crystal & space group & functional & bare intraband plasma frequency ħω_p [eV] & lowest unscreened intraband plasma energy over electric-field directions [eV] & lowest plasmon energy [eV] & −ε′/ε″ (633 nm) & solar-weighted absorptance of an optically thick sample [%] & fraction of daylight transmitted by a 10-nm-thick film [%] \\
\hline
YCu$_2$Ga$_5$ & Immm, orthorhombic & r2SCAN & 5.27 & 4.39 & 14.19 & 0.15 & 31 & 11 \\